DFT results

La2YLuO6 in P3m1, trigonal, (0001)-plane biaxial strain: -2% by PBEsol -> strain energy Es 9.254 meV atom⁻¹, ⟨σ∥⟩ (tension positive) -5.198 GPa
gamma′-Fe4C in Pm-3m, +0.8% uniaxial strain along [110] by PET-OMat-S (machine-learned potential) -> strain energy Es 0.214 meV atom⁻¹, uniaxial stress (tension positive) 0.810 GPa